Simulation summary

With PBEsol on HSE06 geometries, we obtain for an O vacancy (charge +2; 2.5 Å into the amorphous InGa3Zn2O8 from the interface; nearest its centre are O at 2.0 Å, O at 2.1 Å and Ga at 2.2 Å) in a stack of amorphous HfO2 on amorphous InGa3Zn2O8 (remark: atoms' shifts narrowly missed their lab check; one small model of the interface; includes a wider rearrangement of the stack) an initial-state Ga 2p XPS shift produced by the defect at a single atomic site 2.6 Å from its center of 0.65 eV, a defect-induced initial-state O 1s binding-energy shift for one atom 2.8 Å from the defect center (lower-valued of 2 site types at that distance) of 0.79 eV, a defect-induced ΔE_B(O 1s) (initial state, one atom 2.8 Å from the defect center, higher of 2 distinct values there) of 1.04 eV, an initial-state Zn 2p XPS shift produced by the defect at a single atomic site 3.0 Å from its center of 0.11 eV, an initial-state O 1s XPS shift produced by the defect at a single atomic site 3.0 Å from its center of 0.48 eV and an initial-state O 1s XPS shift produced by the defect at a single atomic site 3.1 Å from its center of 0.51 eV. With transition-state theory on ωB97M(2)//PBE0-D3(BJ), we obtain for the gas-phase reaction Te(NEtMe)2 → TeH(NEtMe) + MeN=CHMe (remark: not checked against measurements) a log10 k∞ (s⁻¹) at 200 °C of -8.6, a log10 k∞ (s⁻¹) at 300 °C of -4.7 and a log10 k∞ (s⁻¹) at 400 °C of -1.9. Calculations on orthorhombic Pca2_1 ZrO₂ with La and Y on 6.25% and 6.25% of the cation sites and compensating V_O on 3.12% of the O sites (σ = 0, Zr₂₈La₂Y₂O₆₂ SQS (one configuration), monodomain, direction 1 = longest axis, direction 3 = +P defined from the fluorite structure) with r2SCAN+rVV10 (remark: not checked against measurements; the polar phase is strongly distorted) yield a piezoelectric modulus e31 of 1.41 C/m2, a piezoelectric modulus e32 of -1.01 C/m2, a piezoelectric modulus e15 of 0.14 C/m2 and a piezoelectric modulus e24 of 1.04 C/m2. With RPBE on r2SCAN+rVV10 geometries, we obtain for an orthorhombic (Pca2_1) Hf₀.₅Zr₀.₅O₂(001) ferroelectric capacitor with Ti-terminated TiN(111) electrodes at zero bias (8 cation planes thick, ordered alloy, at -1% biaxial strain, rock-salt TiN strained to fit the film, abrupt single-domain model, polarization counted from cubic fluorite) (remark: not checked against measurements) an electric field in the film perpendicular to the interfaces (positive in the polarisation direction) of -0.5 MV/cm. With transition-state theory on rev-vdW-DF2//r2SCAN+rVV10, we obtain for aniline adsorbed on wurtzite CoO(0001) with 5.7 bridging OH per nm² (a model of cobalt's native oxide) (1.40 nm² cell) (remark: not checked against measurements; includes a rearrangement of the surface; this method nearly closes the oxide's gap) an Arrhenius parameter E_a of molecular desorption at 250 °C of 1.33 eV, a log10 of the rate constant for non-dissociative desorption in s⁻¹ at 150 °C of 2.1, a log10 of the rate constant for non-dissociative desorption in s⁻¹ at 250 °C of 5.2, a log10 of the rate constant for non-dissociative desorption in s⁻¹ at 350 °C of 7.2 and a log10 of the rate constant for non-dissociative desorption in s⁻¹ at 450 °C of 8.7. Calculations on the etch step (*Si)SiF3 + *Ge-F → *Si + *Ge + SiF4(g) (SiF4 leaving, with a neighbour's F; once the site has reacted with 2 F2; Ge in place of one of the site's Si neighbours) on Si(100)-(2×1) passivated with one F per dimer atom (two per dimer) (surface unit cell of 1.18 nm²) with RPBE//r2SCAN+rVV10 (remark: not checked against measurements) yield an E_rxn to the adsorbed product state of -0.96 eV. With ωB97M-V//ωB97X-D3(BJ), we obtain for the gas-phase dissociative ionization e⁻ + Hf(OEt) → Hf⁺ + OEt + 2 e⁻ (remark: not checked against measurements; spin-contaminated; an atom's spin-orbit lowering may be too small; a structure keeps a stray imaginary mode) a minimum energy thermochemically required for the reaction at 0 K of 11.59 eV. With optB88-vdW//rev-vdW-DF2, we obtain for Al(C₂H₅)₂F* → Al(C₂H₅)₂* + F* on Al/Ni-terminated NiAl(110) (remark: the same calculation in rev-vdW-DF2 missed its lab check; the top lies below the separated reactants or products) a forward activation barrier from the adsorbed reactant of 0.53 eV and a transition-state level on the energy profile, with the gas-phase reactant as zero of -1.05 eV. With r2SCAN (VASP), we obtain for Ge on Al's site at the intrinsic stacking fault on (111) in AlN [F-43m] (charge +1) a Bader charge of Ge at the site nearest the fault plane of 2.0 e, a closest germanium–nitrogen contact at the position nearest the plane of the fault of 1.869 Å, an off-center displacement of Ge at the site closest to the fault plane of 0.00 Å, a QTAIM charge of Ge at a site remote from the fault of 2.0 e, a shortest Ge–N bond length far from the fault of 1.879 Å and a distance of the Ge atom from its ideal site in the bulk-like region far from the fault of 0.00 Å. Calculations on the etch step (*Ge)2(*SiH)GeH + H2O(g) → (*Ge)2(*SiH)Ge(OH) + H2(g) (H2O replacing H) on Si₀.₅Ge₀.₅(100) (2×1) reconstruction with one H on each atom of the dimers (surface unit cell of 1.22 nm²) with RPBE//r2SCAN+rVV10 (remark: r2SCAN+rVV10 missed its lab check on barriers; one random arrangement of the alloy) yield an E_a from the adsorbed state of 1.61 eV, a transition-state energy relative to the separated reactants of 1.70 eV, an activation energy of the reverse reaction, measured from the adsorbed products of 1.51 eV and an overall activation barrier including product desorption (maximum energy increase from any state to a subsequent one) of 1.70 eV. Calculations on the gas-phase reaction SnMe2(NMe2)2 → SnMe(NMe2)2 + Me with PBE0-D3(BJ) yield an interatomic distance from tin to the carbon atom of the leaving ligand in the reactant of 2.133 Å, an overall Wiberg-Mayer bond order between the leaving ligand and the rest of the complex of 0.88, a relaxed bond force constant k_relaxed for the bond that dissociates of 221 N/m, a Bader fragment charge of the leaving ligand before dissociation of -0.37 e and a vertical bond dissociation energy, electronic energy only of 338 kJ/mol. Calculations on Al on Zr's site in HfZrO4 [Pc] (polar orthorhombic phase, Hf and Zr in alternate (001) planes, charge +1, spin 1, about C1 symmetry, nucleus: Zr with 7 O at 2.00 to 2.51 Å, 2.51 Å from the atom with the most spin) with DD-PBE0 on HSE06 geometries (remark: a lower, rearranged state exists) yield a quadrupolar coupling constant of ⁹¹Zr of -39.5 MHz and an atomic spin population (Voronoi partitioning) of -0.007 electrons. Calculations on AlAuCa [Pnma] (r²SCAN geometry, b < a < c setting) with r2SCAN + Boltzmann transport with a constant mean free path (remark: not checked against measurements) yield an orbital contribution to the transverse MR ratio (3-axis avg., B·λ = 100 T·nm) of 1.9 %, an orbital contribution to the transverse MR ratio (3-axis avg., B·λ = 1000 T·nm) of 46 %, an ordinary (orbital) longitudinal magnetoresistance averaged over three axes at a field–mean-free-path product of 100 T nm of 0.85 % and an ordinary (orbital) longitudinal magnetoresistance averaged over three axes at a field–mean-free-path product of 1000 T nm of 17 %. Calculations on GeCl₄/Ru(0001), clean surface (coverage 0.99 per nm², reacted: split into GeCl (on Ru) and 3 × Cl (on Ru), 3 Ge-Cl bonds opened) with r2SCAN+rVV10 (remark: this method missed its lab check) yield an adsorption energy of the reacted state relative to the gas-phase molecule (negative if exothermic) of -6.19 eV. With r2SCAN-D4/SMD//B3LYP-D4 with 12 explicit outer waters, we obtain for the aqueous equilibrium [Ba(HO2)(H2O)8]⁺ ⇌ [Ba(HO2)(OH)(H2O)5] + 2 H2O + H⁺ (ligand, in any protonation state: peroxide) (remark: the same calculation in ωB97M-V/SMD missed its lab check; the method's mean absolute error on like measurements is 2.6 log units) a dissociation constant (pKa, 25 °C) of 16.7. Calculations on a Ga atom (bonded to 4 O; 3.64 Å from the defect) at an O vacancy (charge +2; the missing O was bonded to 2 Ga and 1 Zn; nearest metals Zn at 1.7 Å, Ga at 2.6 Å, Ga at 2.8 Å, Ga at 3.6 Å and Ga at 3.7 Å) in a-InGaZnO₄ (low density, 5.24 g/cc) with DFT-r2SCAN (remark: such values missed their lab check; a learned potential made the glass; includes a lasting rearrangement of the glass) yield a C_Q(⁷¹Ga) of -18.2 MHz and an EFG asymmetry parameter η of 0.69.